First-principles data

r2SCAN + T-matrix and Boltzmann transport run on C (Fd-3m), gallium substitutional, charge -1, no free-carrier scattering, 1e20 defects/cm³ (remark: this method missed its lab check on dopants that give free carriers) finished: thermal conductivity (lattice part, 200 K) = 935 W m⁻¹ K⁻¹, thermal conductivity (lattice part, 400 K) = 500 W m⁻¹ K⁻¹, thermal conductivity (lattice part, 600 K) = 432 W m⁻¹ K⁻¹
PBEsol (partly with r2SCAN force constants) + T-matrix and Boltzmann transport run on ZnInGaO4 (R3m), phosphorus-for-oxygen substitution, ordered model, (3 Ga + 1 Zn)-coordinated O site, charge +1, P relaxed off the site, no free-carrier scattering, 1e20 defects/cm³, averaged over directions (remark: the same calculation in r2SCAN missed its lab check on dopants that give free carriers; the defect's scattering is probably a little low; the real, disordered material conducts heat much less well) finished: thermal conductivity (lattice part, 200 K) = 27.3 W m⁻¹ K⁻¹, thermal conductivity (lattice part, 400 K) = 13.0 W m⁻¹ K⁻¹, thermal conductivity (lattice part, 600 K) = 8.64 W m⁻¹ K⁻¹
r2SCAN + T-matrix and Boltzmann transport run on alpha-Al2O3, O vacancy, charge +2, no free-carrier scattering, 1e20 defects/cm³, averaged over directions (remark: this method missed its lab check on dopants that give free carriers; the defect's scattering is probably a little low; a lower structure may have been missed; this charge state may not be the stable one) finished: thermal conductivity (lattice part, 200 K) = 56.4 W m⁻¹ K⁻¹, thermal conductivity (lattice part, 400 K) = 23.7 W m⁻¹ K⁻¹, thermal conductivity (lattice part, 600 K) = 15.7 W m⁻¹ K⁻¹
PBEsol (partly with r2SCAN force constants) + T-matrix and Boltzmann transport run on zinc-blende GeSi, gallium-for-germanium substitution, ordered model, charge -1, no free-carrier scattering, 1e20 defects/cm³ (remark: the same calculation in r2SCAN missed its lab check on dopants that give free carriers; the real, disordered material conducts heat much less well) finished: thermal conductivity (lattice part, 200 K) = 151 W m⁻¹ K⁻¹, thermal conductivity (lattice part, 400 K) = 72.7 W m⁻¹ K⁻¹, thermal conductivity (lattice part, 600 K) = 46.3 W m⁻¹ K⁻¹
HSE06 (partly with r2SCAN force constants) + T-matrix and Boltzmann transport run on c-BP, B vacancy, charge -3, no free-carrier scattering, 1e20 defects/cm³ (remark: the same calculation in r2SCAN missed its lab check on dopants that give free carriers; from a small supercell, whose images affect the defect strongly; a lower structure may have been missed; this charge state may not be the stable one) finished: thermal conductivity (lattice part, 200 K) = 295 W m⁻¹ K⁻¹, thermal conductivity (lattice part, 400 K) = 140 W m⁻¹ K⁻¹, thermal conductivity (lattice part, 600 K) = 101 W m⁻¹ K⁻¹
PBEsol (partly with r2SCAN force constants) + T-matrix and Boltzmann transport run on 4H-SiC (P63mc), interstitial Mg, 4H polytype, charge +2, no free-carrier scattering, 1e20 defects/cm³, averaged over directions (remark: the same calculation in r2SCAN missed its lab check on dopants that give free carriers; the defect's scattering is probably a little low; from a small supercell, whose images affect the defect strongly) finished: thermal conductivity (lattice part, 200 K) = 492 W m⁻¹ K⁻¹, thermal conductivity (lattice part, 400 K) = 181 W m⁻¹ K⁻¹, thermal conductivity (lattice part, 600 K) = 115 W m⁻¹ K⁻¹
PBEsol (partly with r2SCAN force constants) + T-matrix and Boltzmann transport run on Ge-I, boron substitutional, charge -1, no free-carrier scattering, 1e20 defects/cm³ (remark: the same calculation in r2SCAN missed its lab check on dopants that give free carriers; from a small supercell, whose images affect the defect strongly; the host's gap nearly or wholly closes in this functional) finished: thermal conductivity (lattice part, 200 K) = 60.4 W m⁻¹ K⁻¹, thermal conductivity (lattice part, 400 K) = 30.3 W m⁻¹ K⁻¹, thermal conductivity (lattice part, 600 K) = 19.8 W m⁻¹ K⁻¹
HSE06 (partly with r2SCAN force constants) + T-matrix and Boltzmann transport run on zinc-blende GaAs, lithium-for-gallium substitution, charge -2, no free-carrier scattering, 1e20 defects/cm³ (remark: the same calculation in r2SCAN missed its lab check on dopants that give free carriers; the defect's scattering is probably a little low; the change in the bonds probably reaches beyond the atoms calculated; from a small supercell, whose images affect the defect strongly) finished: thermal conductivity (lattice part, 200 K) = 34.7 W m⁻¹ K⁻¹, thermal conductivity (lattice part, 400 K) = 20.4 W m⁻¹ K⁻¹, thermal conductivity (lattice part, 600 K) = 14.6 W m⁻¹ K⁻¹
r2SCAN + T-matrix and Boltzmann transport run on cubic In2O3, potassium-for-indium substitution, S6-symmetric In site, charge -2, no free-carrier scattering, 1e20 defects/cm³ (remark: this method missed its lab check on dopants that give free carriers; the defect's scattering is probably a little low; rough, as an atom is too loosely held to be harmonic) finished: thermal conductivity (lattice part, 200 K) = 18.8 W m⁻¹ K⁻¹, thermal conductivity (lattice part, 400 K) = 8.77 W m⁻¹ K⁻¹, thermal conductivity (lattice part, 600 K) = 5.96 W m⁻¹ K⁻¹
PBEsol (partly with r2SCAN force constants) + T-matrix and Boltzmann transport run on BN (F-43m), tin-for-boron substitution, charge +1, no free-carrier scattering, 1e20 defects/cm³ (remark: the same calculation in r2SCAN missed its lab check on dopants that give free carriers; the defect's scattering is probably a little low; from a small supercell, whose images affect the defect strongly) finished: thermal conductivity (lattice part, 200 K) = 381 W m⁻¹ K⁻¹, thermal conductivity (lattice part, 400 K) = 295 W m⁻¹ K⁻¹, thermal conductivity (lattice part, 600 K) = 258 W m⁻¹ K⁻¹
r2SCAN + T-matrix and Boltzmann transport run on hexagonal GaN, rhodium-for-gallium substitution, charge +2, no free-carrier scattering, 1e20 defects/cm³, averaged over directions (remark: this method missed its lab check on dopants that give free carriers; the defect's scattering is probably a little low) finished: thermal conductivity (lattice part, 200 K) = 200 W m⁻¹ K⁻¹, thermal conductivity (lattice part, 400 K) = 98.4 W m⁻¹ K⁻¹, thermal conductivity (lattice part, 600 K) = 68.9 W m⁻¹ K⁻¹
HSE06 (partly with r2SCAN force constants) + T-matrix and Boltzmann transport run on 2H-AlN, palladium-for-aluminum substitution, neutral, 3 unpaired electrons, 1e20 defects/cm³, averaged over directions (remark: the same calculation in r2SCAN missed its lab check; leaves out scattering by the defect's spin or reorientation) finished: thermal conductivity (lattice part, 200 K) = 181 W m⁻¹ K⁻¹, thermal conductivity (lattice part, 400 K) = 107 W m⁻¹ K⁻¹, thermal conductivity (lattice part, 600 K) = 77.3 W m⁻¹ K⁻¹
r2SCAN + T-matrix and Boltzmann transport run on wurtzite ZnO (P63mc), phosphorus-for-zinc substitution, charge +3, no free-carrier scattering, 1e20 defects/cm³, averaged over directions (remark: this method missed its lab check on dopants that give free carriers; the defect's scattering is probably a little low) finished: thermal conductivity (lattice part, 200 K) = 32.4 W m⁻¹ K⁻¹, thermal conductivity (lattice part, 400 K) = 18.1 W m⁻¹ K⁻¹, thermal conductivity (lattice part, 600 K) = 12.7 W m⁻¹ K⁻¹
HSE06 (partly with r2SCAN force constants) + T-matrix and Boltzmann transport run on zinc-blende InP, hydrogen in an interstitial position, charge +1, no free-carrier scattering, 1e20 defects/cm³ (remark: the same calculation in r2SCAN missed its lab check on dopants that give free carriers; the defect's scattering is probably a little low; rough, as an atom is too loosely held to be harmonic) finished: thermal conductivity (lattice part, 200 K) = 31.8 W m⁻¹ K⁻¹, thermal conductivity (lattice part, 400 K) = 18.9 W m⁻¹ K⁻¹, thermal conductivity (lattice part, 600 K) = 13.3 W m⁻¹ K⁻¹
HSE06 (partly with r2SCAN force constants) + T-matrix and Boltzmann transport run on zinc-blende AlAs (F-43m), H on As's site, charge +2, H relaxed off the site, no free-carrier scattering, 1e20 defects/cm³ (remark: the same calculation in r2SCAN missed its lab check on dopants that give free carriers; the defect's scattering is probably a little low) finished: thermal conductivity (lattice part, 200 K) = 33.0 W m⁻¹ K⁻¹, thermal conductivity (lattice part, 400 K) = 21.1 W m⁻¹ K⁻¹, thermal conductivity (lattice part, 600 K) = 16.3 W m⁻¹ K⁻¹